DFT results

Sn$_{2}$TiS$_{6}$ [No. 164]
functional: PBE+D3(BJ)
electron effective mass: 0.97 m₀

TaBiO$_{4}$ [No. 36], uniaxial strain ∥ [100]: +1.5%
functional: GGA-PBE
electron effective mass: 0.84 m₀

MgCdInGa3O8 [R3m]
functional: GGA-PBEsol
remark: doubtful
orientationally averaged effective hole mass (harmonic average): 3.485 m₀

BaMgAsCl [P4/nmm]
functional: RPBE
N(E) within ~0.2 eV of E$_{F}$: 0.150 states/eV per atom

MoTiTe$_{4}$ [No. 187], biaxially strained by +1.5% in the (0001) plane
functional: rev-vdW-DF2
N(E) within ~0.2 eV of E$_{F}$: 0.304 states/eV per atom
ΔE vs. the undeformed cell: 4.199 meV/atom
average in-plane stress (tensile positive): 1.731 GPa

GaAlAsSb [R3m], -2% uniaxial strain along [0001]
functional: LDA
volume: 24.7 Å³/atom

TaScO$_{4}$ [No. 65], same cell size and shape as YTaO$_{4}$
functional: GGA-PBEsol
remark: without LO-TO splitting
maximum zone-center phonon frequency (no LO-TO splitting): 705 cm⁻¹

V3Mn3GeSi2 [Ima2]
functional: GGA-PBE
ΔH$_{f}$: -0.37 eV per atom

Er2Ni2Tl [P4/mbm]
functional: GGA-PBE
ΔH$_{f}$: -0.45 eV per atom

SnSi$_{2}$O$_{6}$ [No. 5], -1.5% uniaxial deformation along [100], cell otherwise fixed
functional: LDA
calculated smallest direct gap: 3.255 eV

TiMoNb3Ru5 [Pm], +3% uniaxial strain along [100], other dimensions held
functional: r²SCAN
N(E) within ~0.2 eV of E$_{F}$: 0.682 states/eV per atom

NiFe$_{7}$ [No. 229], uniaxial strain ∥ [110]: -3%
functional: MACE-MPA-0 (machine-learned potential)
volume: 11.7 Å³/atom